An O atom (bonded to 3 In and 1 Ga; 3.28 Å from the defect) at an O vacancy holding two H (charge 0; as two H on metals; the missing O was bonded to 1 In, 1 Ga and 2 Zn; nearest metals Zn at 2.0 Å, Zn at 2.0 Å, Ga at 2.5 Å, In at 2.8 Å and Zn at 3.1 Å) in amorphous multicomponent oxide with In, Ga and Zn cations in a mole ratio of 2:1:2 was studied in DFT-r2SCAN (remark: such values missed their lab check; a learned potential made the glass; includes a lasting rearrangement of the glass), where its oxygen-17 quadrupolar coupling C_Q equals 3.24 MHz and its ηQ equals 0.80.

Within HSE06 + transition-state theory with r2SCAN prefactors, H interstitial in amorphous In-Zn-O (In:Zn = 1:2) (156-atom model no. 6) (remark: a learned potential made the glass; the activation energy is too high, to judge by measurements) is found to have an Ea from an Arrhenius fit of the defect diffusivity over 100–400 °C, charge state +1 of 1.25 eV and an Arrhenius pre-exponential of the diffusivity as log10(D0 in cm²/s), q = +1, T = 100–400 °C of -0.6.

Within r2SCAN + T-matrix and Boltzmann transport, a Mn-for-C substitution in 4H-SiC (4H structure, C(k) site, net charge +2, spin 2S = 3, Mn off-site as in an interstitial–vacancy complex, free-carrier scattering omitted, isotropic average) (remark: this method missed its lab check on dopants that give free carriers; the defect's scattering is probably a little low; leaves out scattering by the defect's spin or reorientation) is found to have a defect density required to reduce the lattice thermal conductivity by 10% at room temperature of 1.8e+18 per cm³ and a defect density required to reduce the lattice thermal conductivity by 50% at room temperature of 3.2e+19 per cm³.

Within rev-vdW-DF2, the band of the Al-O stretch of OH2 bonded to Al (mixed with the motion of the slab's own bonds; 2 modes per cell) on AlN(0001) with Al on-top site coverages θ(OH) = 0.75 and θ(H2O) = 0.25 (cell area 1.0 nm²) (remark: not checked against measurements; the slab has an unscreened polarization field) is found to have an out-of-plane IR intensity per cell of 3.3 km/mol.